Computed values

[r²SCAN+rVV10] K2Hg (space group P63/mmc), (10-11)-oriented surface: vacuum work function = 2.28 eV
[r²SCAN+rVV10] Sb3Te2S2 (space group C2/m), (310) surface: vacuum work function = 4.34 eV
[r2SCAN] Pt3AuSi (space group P4/nmm), (112)-oriented surface: vacuum work function = 5.28 eV
[r2SCAN] CaFeO3 (space group P21/c), (100)-oriented surface: vacuum work function = 5.72 eV
[r2SCAN] AgAu2 (space group P2/m), (001)-oriented surface: vacuum work function = 5.18 eV
[r2SCAN] Fe8Ga (space group R-3), (5-4-13)-oriented surface: vacuum work function = 4.07 eV
[r2SCAN] BaNiAs2 (space group Cmcm), (131) surface, no spin: vacuum work function = 3.43 eV
[r2SCAN] Nb5Ge3B (space group Pnma), (010)-oriented surface: vacuum work function = 4.89 eV
[r2SCAN] Mg2PtIn (space group P63/mmc), (11-26) surface: vacuum work function = 3.77 eV
[r2SCAN] ZrZnSi (space group Pnma), (001) surface: vacuum work function = 4.35 eV
[r2SCAN] Fe2SiB2 (space group Cmmm), (131) surface: vacuum work function = 4.98 eV
[PBEsol] Rh2TiSn (space group I4/mmm), (111)-oriented surface: vacuum work function = 4.34 eV